First-principles data

When SrTe in P63/mmc is calculated with r²SCAN, the formation energy is -2.0 eV atom⁻¹. We ran SCAN+rVV10 on SbSF in Pnma and found that its formation energy is -1.2 eV atom⁻¹. When CuSi2P3 in Imm2 is calculated with PET-OMAD-S (machine-learned potential), the formation energy is -0.2 eV atom⁻¹. When GaAlNP in Cc is calculated with PET-OMat-S (machine-learned potential), the formation energy is -0.6 eV atom⁻¹. We ran GGA-PBEsol on Y2Pd2Ge in Immm and found that its formation energy is -0.9 eV atom⁻¹. When MgBeSbH in P3m1 is calculated with HSE, the formation energy is -0.1 eV atom⁻¹. We ran MACE-MPA-0 (machine-learned potential) on YAgOS in R-3m and found that its formation energy is -2.0 eV atom⁻¹. When Nb2VAlN2 in Imm2 is calculated with r²SCAN, the formation energy is -0.7 eV atom⁻¹. We ran r²SCAN on Ba3Hf2TiO9 in P-3m1 and found that its formation energy is -3.6 eV atom⁻¹. When Ga2TaNbO8 in Cmmm is calculated with SevenNet-l3i5 (machine-learned potential), the formation energy is -2.3 eV atom⁻¹. We ran DFT-LDA on Y2SiBr2 in R-3m and found that its formation energy is -1.7 eV atom⁻¹. When Mg2Cd2HgSeTe4 in Cm is calculated with HSE, the formation energy is -0.7 eV atom⁻¹. When MgCu2GeSe4 in I-42m is calculated with PET-OMAD-S (machine-learned potential), the formation energy is -0.5 eV atom⁻¹. When Li2YSbTe4 in P2/m is calculated with DFT-LDA, the formation energy is -0.9 eV atom⁻¹. When K2CdZnF6 in Fm-3m is calculated with HSE, the formation energy is -2.6 eV atom⁻¹. We ran DFT-LDA on Rb2SrOsO6 in Fm-3m (remark: doubtful: it includes the strain energy of another functional's geometry) and found that its formation energy is -2.0 eV atom⁻¹. When Ru4Ni2Al5Ga in I4/mmm is calculated with vdW-DF (remark: doubtful: it includes the strain energy of another functional's geometry), the formation energy is -0.5 eV atom⁻¹. When ordered Hg0.5Zn0.5Se in R3m is calculated with GGA-PBEsol, the formation energy is -0.4 eV atom⁻¹. We ran LAK on rock-salt GeS in Fm-3m and found that its formation energy is -0.1 eV atom⁻¹. As measured, GeS (Pnma) has a formation enthalpy of -69 kJ/mol (298 K). When RbKS in F-43m is calculated with GGA-PBEsol, the formation energy is -1.1 eV atom⁻¹. When K2ZnGeCl6 in R3 is calculated with r2SCAN+SOC, the formation energy is -1.6 eV atom⁻¹. We ran SevenNet-l3i5 (machine-learned potential) on Cu3SbS4 in P-43m and found that its formation energy is -0.2 eV atom⁻¹. In experiments on Cu3SbS4 (I-42m), the formation enthalpy is -200 kJ/mol (298 K, EMF). We ran PET-OMat-S (machine-learned potential) on Cs3Cu3As2 in R-3m and found that its formation energy is -0.3 eV atom⁻¹. We ran GGA-PBEsol on NiB2 in Pmmn and found that its formation energy is 0.0 eV atom⁻¹. We ran GGA-PBEsol on AgRhS2 in P3m1 and found that its formation energy is -0.3 eV atom⁻¹. When AuAlSe2 in I-42d is calculated with r²SCAN, the formation energy is -0.6 eV atom⁻¹. When TiTa2Al2 in P4/mbm is calculated with MACE-MPA-0 (machine-learned potential), the formation energy is -0.2 eV atom⁻¹. When ScPt2In in P4/mmm is calculated with PET-OMAD-S (machine-learned potential), the formation energy is -0.9 eV atom⁻¹. We ran vdW-DF3-opt1 on ordered Ga0.4Al0.6Sb in I-4m2 and found that its formation energy is -0.2 eV atom⁻¹. We ran PET-MAD-S 1.6 (machine-learned potential) on SrThF6 in R-3 and found that its formation energy is -4.3 eV atom⁻¹. We ran r²SCAN on Mg3Cd2HgS6 in P3m1 and found that its formation energy is -1.1 eV atom⁻¹. When LiYPtSn in F-43m is calculated with GGA-PBEsol, the formation energy is -1.0 eV atom⁻¹.